Computed values

r²SCAN gives Th3N4 (thorium(IV) nitride) in #166 a ρ of 10.50 g/cm³, an E_hull (compound itself excluded from the hull) of -234 meV atom⁻¹ and an E_coh of 7.12 eV atom⁻¹. Experiment gives it a density of 10.5 g/cm³ (rhombohedral, theoretical density).
r²SCAN gives barium gold zinc germanide (BaAuZn2Ge) in #107 a ρ of 8.10 g/cm³, an E_hull (compound itself excluded from the hull) of 6 meV atom⁻¹, an E_coh of 2.97 eV atom⁻¹ and a Fermi-level density of states of 0.33 per eV per atom.
r²SCAN gives defect chalcopyrite HgGa2Te4 in I-4 a ρ of 6.17 g/cm³, an E_hull (compound itself excluded from the hull) of -20 meV atom⁻¹ and an E_coh of 2.55 eV atom⁻¹. Measurements on it find a density of 6.42 g/cm³ (tetragonal defect chalcopyrite type, directly measured density).
GGA-PBEsol gives Sc6SbSe5 in C2/m a ρ of 5.33 g/cm³, an E_hull (compound itself excluded from the hull) of 40 meV atom⁻¹ and a Fermi-level density of states of 0.54 per eV per atom.
r²SCAN gives Ni2BiS in P4/nmm a ρ of 8.67 g/cm³, an E_hull (compound itself excluded from the hull) of 235 meV atom⁻¹, an E_coh of 3.68 eV atom⁻¹ and a Fermi-level density of states of 0.75 per eV per atom.
rev-vdW-DF2 predicts that Ge2As2Te5 in P-3m1 has a ρ of 6.23 g/cm³ and an E_hull (compound itself excluded from the hull) of 7 meV atom⁻¹. In the lab, Ge2As2Te5 (P-3m1) shows a density of 6.3 g/cm³ (trigonal, X-ray density).
r²SCAN predicts that Ag2HgSiSe4 in #121 has a ρ of 6.11 g/cm³, an E_hull (compound itself excluded from the hull) of 15 meV atom⁻¹ and an E_coh of 2.94 eV atom⁻¹.
r²SCAN+U predicts that copper mercury manganese oxide (CuHgMn2O6) in #2 has a ρ of 7.25 g/cm³ and an E_hull (compound itself excluded from the hull) of 33 meV atom⁻¹.
r²SCAN gives Ca2RuIrO6 in P21/c a ρ of 6.86 g/cm³, an E_hull (compound itself excluded from the hull) of 12 meV atom⁻¹, an E_coh of 5.43 eV atom⁻¹ and a Fermi-level density of states of 0.05 per eV per atom.
r²SCAN gives Sr2Ru3Ga intermetallic in #166 a ρ of 7.79 g/cm³, an E_hull (compound itself excluded from the hull) of 223 meV atom⁻¹, an E_coh of 4.16 eV atom⁻¹ and a Fermi-level density of states of 0.60 per eV per atom.
r²SCAN predicts that Fe3CoAl4 intermetallic in #123 (ISPIN = 1) has a ρ of 6.07 g/cm³, an E_coh of 4.33 eV atom⁻¹ and a Fermi-level density of states of 1.118 per eV per atom.
r²SCAN gives Ti3MoC4 in R-3m a ρ of 5.88 g/cm³, an E_hull (compound itself excluded from the hull) of 62 meV atom⁻¹, an E_coh of 7.02 eV atom⁻¹ and a Fermi-level density of states of 0.24 per eV per atom.